RPBE on rescaled r²SCAN geometries predicts that a free-standing [0001] NW (diameter 1.19 nm) of trigonal Ni2Al3 (space group P-3m1, trigonal) (40-atom Al24Ni16 repeat unit) (remark: not checked against measurements) has an excess energy with respect to bulk at 0 K of 0.480 eV atom⁻¹ and a (E − E_bulk)/A at 0 K (A the nominal surface area) of 1.64 J/m2.
PBEsol on rescaled r²SCAN geometries gives a free-standing [110] NW (diameter 0.97 nm) of tetragonal Al3Hf (space group I4/mmm, tetragonal) (D022, Al18Hf6 per repeat unit, i.e. 24 atoms) (remark: not checked against measurements) an excess energy with respect to bulk at 0 K of 0.828 eV atom⁻¹ and a (E − E_bulk)/A at 0 K (A the nominal surface area) of 1.89 J/m2.